Simulation summary

[HSEsol] Hf₂Cl₄I₃Br [P1] (remark: doubtful: it includes the strain energy of another functional's geometry): energy of mixing from HfCl2Br2 and HfCl2I2 in the P2/c structure = 0.688 meV/atom
[GAM] Hf2Cl4IBr3 [P1] (remark: doubtful: it includes the strain energy of another functional's geometry): energy of mixing from HfCl2Br2 and HfCl2I2 in the P2/c structure = 0.664 meV/atom
[GAM] HfCl2IBr [Pc] (remark: doubtful: it includes the strain energy of another functional's geometry): energy of mixing from HfCl2Br2 and HfCl2I2 in the P2/c structure = 1.482 meV/atom